Calculated properties

We ran MACE-MPA-0 (machine-learned potential) on lead tin niobium oxide (Pb$_{2}$SnNb$_{3}$O$_{9}$) in P4/mmm, no. 123 and found that its bulk modulus K is 185 GPa. When thallium iodide (TlI) in Fm$\bar{3}$m, no. 225 is calculated with AM05, the bulk modulus K is 18 GPa. As measured, TlI (Cmcm) has a bulk modulus of 17.1 GPa.